Simulation summary

With r²SCAN, we obtain for Ta12O29(AsO4) [C2] a field gradient Vzz (As) of 5.05 ×10²¹ V/m², a field gradient's asymmetry (As) of 0.21, a quadrupole coupling size (As) of 38.0 MHz and a highest NQR line (As) of 19.1 MHz.

Calculations on Fe<sub>2</sub>Sr<sub>3</sub>GeO<sub>9</sub> [No. 164] with r2SCAN+U yield a field gradient Vzz (Fe) of 0.07 ×10²¹ V/m², a field gradient's asymmetry (Fe) of 0.00, a field gradient Vzz (Ge) of 0.11 ×10²¹ V/m², a field gradient's asymmetry (Ge) of 0.00, a quadrupole coupling size (Ge) of 0.508 MHz and a highest NQR line (Ge) of 0.085 MHz.

Calculations on Bi<sub>2</sub>Sr<sub>2</sub>O<sub>2</sub>Se<sub>3</sub> [No. 12] with r²SCAN yield a field gradient Vzz (Sr) of 5.42 ×10²¹ V/m², a field gradient's asymmetry (Sr) of 0.52, a quadrupole coupling size (Sr) of 40.0 MHz, a highest NQR line (Sr) of 6.52 MHz, a field gradient Vzz (Bi) of -34.8 ×10²¹ V/m² and a field gradient's asymmetry (Bi) of 0.11.

Calculations on RuCo<sub>4</sub>Sc<sub>5</sub> [No. 123] with r²SCAN yield a field gradient Vzz (Ru) of 2.04 ×10²¹ V/m², a field gradient's asymmetry (Ru) of 0.00, a quadrupole coupling size (Ru) of 22.7 MHz and a highest NQR line (Ru) of 6.82 MHz.

Calculations on Ag2MgBr4 [I-42m] with r2SCAN+rVV10 yield a field gradient Vzz (Br) of -10.3 ×10²¹ V/m², a field gradient's asymmetry (Br) of 0.39, a quadrupole coupling size (Br) of 77.1 MHz and a highest NQR line (Br) of 39.5 MHz.

Calculations on TiCrCu4Al2 [P4/mmm] with r²SCAN yield a field gradient Vzz (Ti) of -0.93 ×10²¹ V/m², a field gradient's asymmetry (Ti) of 0.00, a quadrupole coupling size (Ti) of 5.56 MHz, a highest NQR line (Ti) of 1.19 MHz, a field gradient Vzz (Cr) of -0.01 ×10²¹ V/m² and a field gradient Vzz (Cu) of -0.55 ×10²¹ V/m².

With r²SCAN, we obtain for MnV<sub>15</sub> [No. 65] a field gradient Vzz (Mn) of -0.20 ×10²¹ V/m², a field gradient's asymmetry (Mn) of 0.83, a quadrupole coupling size (Mn) of 1.59 MHz and a highest NQR line (Mn) of 0.433 MHz.

Calculations on Cr2TiO5 [Cmcm] with r2SCAN+U yield a field gradient Vzz (Cr) of 1.58 ×10²¹ V/m², a field gradient's asymmetry (Cr) of 0.77, a quadrupole coupling size (Cr) of 5.73 MHz, a highest NQR line (Cr) of 3.14 MHz, a field gradient Vzz (Ti) of 3.15 ×10²¹ V/m² and a field gradient's asymmetry (Ti) of 0.59.

With r2SCAN+rVV10, we obtain for CuRb<sub>4</sub>CsP<sub>2</sub> [No. 194] a field gradient Vzz (Cs) of 6.12 ×10²¹ V/m², a field gradient's asymmetry (Cs) of 0.00, a quadrupole coupling size (Cs) of 0.507 MHz, a highest NQR line (Cs) of 0.109 MHz, a field gradient Vzz (Cu) of -11.0 ×10²¹ V/m² and a field gradient's asymmetry (Cu) of 0.00.

With r2SCAN+rVV10, we obtain for Ce1 Cl6 Se4 [P-1, #2] a field gradient Vzz (Ce) of -8.13 ×10²¹ V/m² and a field gradient's asymmetry (Ce) of 0.20.

With r2SCAN+U, we obtain for K2Fe(SO4)2·6H2O [P21/c] a field gradient Vzz (S) of -0.78 ×10²¹ V/m², a field gradient's asymmetry (S) of 0.28, a quadrupole coupling size (S) of 1.32 MHz and a highest NQR line (S) of 0.667 MHz.

With r2SCAN+U, we obtain for Ti<sub>4</sub>Cu<sub>3</sub>LaO<sub>12</sub> [No. 204] a field gradient Vzz (La) of 0.00 ×10²¹ V/m², a field gradient Vzz (Cu) of -5.51 ×10²¹ V/m², a field gradient's asymmetry (Cu) of 0.25, a quadrupole coupling size (Cu) of 29.3 MHz, a highest NQR line (Cu) of 14.8 MHz and a field gradient Vzz (Ti) of -0.81 ×10²¹ V/m².

Calculations on Fe<sub>8</sub>Ni<sub>3</sub>Ba<sub>2</sub>Sb<sub>2</sub>O<sub>22</sub> [No. 12] with r2SCAN+U yield a field gradient Vzz (Ba) of 0.87 ×10²¹ V/m², a field gradient's asymmetry (Ba) of 0.11, a quadrupole coupling size (Ba) of 4.97 MHz, a highest NQR line (Ba) of 2.49 MHz, a field gradient Vzz (Sb) of 3.20 ×10²¹ V/m² and a field gradient's asymmetry (Sb) of 0.46.

With r²SCAN, we obtain for InBaSi [No. 194] a field gradient Vzz (In) of 1.94 ×10²¹ V/m², a field gradient's asymmetry (In) of 0.00, a quadrupole coupling size (In) of 36.2 MHz, a highest NQR line (In) of 6.04 MHz, a field gradient Vzz (Si) of -1.15 ×10²¹ V/m² and a field gradient's asymmetry (Si) of 0.00.

Calculations on AlAuTi [No. 194] with r²SCAN yield a field gradient Vzz (Ti) of -5.52 ×10²¹ V/m², a field gradient's asymmetry (Ti) of 0.13, a quadrupole coupling size (Ti) of 33.0 MHz, a highest NQR line (Ti) of 7.06 MHz, a field gradient Vzz (Al) of 3.38 ×10²¹ V/m² and a field gradient's asymmetry (Al) of 0.02.

Calculations on SrRh4P2 [P42/mnm] with r²SCAN yield a field gradient Vzz (Sr) of -5.92 ×10²¹ V/m², a field gradient's asymmetry (Sr) of 0.35, a quadrupole coupling size (Sr) of 43.7 MHz, a highest NQR line (Sr) of 7.20 MHz, a field gradient Vzz (Rh) of -6.18 ×10²¹ V/m² and a field gradient's asymmetry (Rh) of 0.63.

With r2SCAN+rVV10, we obtain for UCr<sub>2</sub>Li<sub>3</sub>Te<sub>6</sub> [No. 12] a field gradient Vzz (Cr) of -0.47 ×10²¹ V/m², a field gradient's asymmetry (Cr) of 0.05, a quadrupole coupling size (Cr) of 1.69 MHz and a highest NQR line (Cr) of 0.844 MHz.

With r2SCAN+rVV10, we obtain for VTe<sub>4</sub>I [No. 2] a field gradient Vzz (V) of 4.07 ×10²¹ V/m², a field gradient's asymmetry (V) of 0.24, a quadrupole coupling size (V) of 5.11 MHz, a highest NQR line (V) of 1.09 MHz, a field gradient Vzz (I) of -27.5 ×10²¹ V/m² and a field gradient's asymmetry (I) of 0.35.

Calculations on Zr2TiRh4As4 [Pm] with r²SCAN yield a field gradient Vzz (Ti) of -2.27 ×10²¹ V/m², a field gradient's asymmetry (Ti) of 0.37, a quadrupole coupling size (Ti) of 13.6 MHz and a highest NQR line (Ti) of 2.87 MHz.

With r2SCAN+U, we obtain for MnPrGeO<sub>5</sub> [No. 2] a field gradient Vzz (Ge) of -4.29 ×10²¹ V/m², a field gradient's asymmetry (Ge) of 0.98, a quadrupole coupling size (Ge) of 20.3 MHz and a highest NQR line (Ge) of 3.11 MHz.

With r2SCAN+rVV10, we obtain for FeAt<sub>2</sub> [No. 72] a field gradient Vzz (Fe) of -4.04 ×10²¹ V/m², a field gradient's asymmetry (Fe) of 0.02, a field gradient Vzz (At) of -57.0 ×10²¹ V/m² and a field gradient's asymmetry (At) of 0.88.

Calculations on MnMgSb [No. 62] with r²SCAN yield a field gradient Vzz (Mg) of -1.19 ×10²¹ V/m², a field gradient's asymmetry (Mg) of 0.46, a quadrupole coupling size (Mg) of 5.73 MHz, a highest NQR line (Mg) of 1.65 MHz, a field gradient Vzz (Mn) of 1.92 ×10²¹ V/m² and a field gradient's asymmetry (Mn) of 0.46.

With r²SCAN, we obtain for CaAgLiCl<sub>4</sub> [No. 74] a field gradient Vzz (Ca) of -1.24 ×10²¹ V/m², a field gradient's asymmetry (Ca) of 0.42, a quadrupole coupling size (Ca) of 1.22 MHz and a highest NQR line (Ca) of 0.257 MHz.

With r²SCAN, we obtain for RuNaRb<sub>2</sub>F<sub>6</sub> [No. 225] a field gradient Vzz (Rb) of 0.94 ×10²¹ V/m², a field gradient's asymmetry (Rb) of 0.00, a quadrupole coupling size (Rb) of 3.03 MHz, a highest NQR line (Rb) of 1.51 MHz, a field gradient Vzz (Na) of -0.196 ×10²¹ V/m² and a field gradient's asymmetry (Na) of 0.02.

With r²SCAN, we obtain for UNiLiSe<sub>3</sub> [No. 11] a field gradient Vzz (Li) of -0.03 ×10²¹ V/m², a field gradient Vzz (Ni) of -5.16 ×10²¹ V/m², a field gradient's asymmetry (Ni) of 0.93, a quadrupole coupling size (Ni) of 20.2 MHz and a highest NQR line (Ni) of 11.5 MHz.

Calculations on Zn<sub>2</sub>PtMg [No. 62] with r²SCAN yield a field gradient Vzz (Mg) of 2.82 ×10²¹ V/m², a field gradient's asymmetry (Mg) of 0.94, a quadrupole coupling size (Mg) of 13.6 MHz, a highest NQR line (Mg) of 3.63 MHz, a field gradient Vzz (Zn) of 9.05 ×10²¹ V/m² and a field gradient's asymmetry (Zn) of 0.77.

Calculations on Co<sub>14</sub>FeMn [No. 65] with r²SCAN yield a field gradient Vzz (Mn) of -0.57 ×10²¹ V/m², a field gradient's asymmetry (Mn) of 0.20, a quadrupole coupling size (Mn) of 4.51 MHz, a highest NQR line (Mn) of 1.34 MHz, a field gradient Vzz (Fe) of -1.82 ×10²¹ V/m² and a field gradient's asymmetry (Fe) of 0.41.

With r²SCAN, we obtain for PdGe<sub>2</sub> [No. 64] a field gradient Vzz (Pd) of -3.10 ×10²¹ V/m², a field gradient's asymmetry (Pd) of 0.19, a quadrupole coupling size (Pd) of 49.4 MHz and a highest NQR line (Pd) of 14.7 MHz.

With r²SCAN, we obtain for InCuPd<sub>4</sub> [No. 12] a field gradient Vzz (Cu) of 2.43 ×10²¹ V/m², a field gradient's asymmetry (Cu) of 0.83, a quadrupole coupling size (Cu) of 12.9 MHz, a highest NQR line (Cu) of 7.18 MHz, a field gradient Vzz (In) of 3.44 ×10²¹ V/m² and a field gradient's asymmetry (In) of 0.62.

With r²SCAN, we obtain for SnCuMg<sub>3</sub> [No. 51] a field gradient Vzz (Cu) of 0.74 ×10²¹ V/m², a field gradient's asymmetry (Cu) of 0.00, a quadrupole coupling size (Cu) of 3.95 MHz, a highest NQR line (Cu) of 1.98 MHz, a field gradient Vzz (Sn) of 8.41 ×10²¹ V/m² and a field gradient's asymmetry (Sn) of 0.30.

With r²SCAN, we obtain for GaCdON [No. 29] a field gradient Vzz (Cd) of -11.5 ×10²¹ V/m², a field gradient's asymmetry (Cd) of 0.32, a field gradient Vzz (Ga) of 5.78 ×10²¹ V/m², a field gradient's asymmetry (Ga) of 0.06, a quadrupole coupling size (Ga) of 23.9 MHz and a highest NQR line (Ga) of 11.9 MHz.

With r²SCAN, we obtain for GaFeMn [No. 62] a field gradient Vzz (Ga) of 5.17 ×10²¹ V/m², a field gradient's asymmetry (Ga) of 0.31, a quadrupole coupling size (Ga) of 21.4 MHz and a highest NQR line (Ga) of 10.8 MHz.